Computed values

- LiLaNiSn (space group F-43m, No. 216): DFT (r2SCAN) volume 19 Å³/atom